With RPBE on r²SCAN+rVV10 geometries, we obtain for a shorted capacitor of tetragonal (P42/nmc) Hf0.5Zr0.5O2 (100) between O-ended RuO2(100) electrodes (8 cation planes thick, ordered alloy, clamped to the polar phase's lattice, pseudocubic indices, fourfold axis in the plane along the polar phase's long axis, rutile RuO2 strained to fit the film, abrupt single-domain model) (remark: not checked against measurements; an electrode reconstructed; an energy is sensitive to spin; the reference film became distorted at an interface) a change in the capacitor's total energy on going from the polar film to this phase of -5 meV per formula unit and a part of the energy relative to the polar capacitor that comes from the two interfaces and the field of -0.67 J/m^2.